DFT-PBEsol gives rhombohedral NaAg2InCl6 (space group R3, No. 146) (under biaxial strain of -1.5% in the (0001) plane) a volume of 23 Å³/atom.